crystal, space group, theory, lowest optical phonon at the zone centre (negative if imaginary) [cm⁻¹]
In1 Pd1 Sr1, P-6m2, DFT-PBEsol, 68.43
Ag2 O2 Sr1, P-3m1, DFT (r2SCAN), 71.09
Al2 O6 Sn1 Zn1, P-3m1, vdW-DF2, 50.67
Al2 I1 Li1 S3, Cm, PET-MAD-S 1.6 (machine-learned potential), 45.44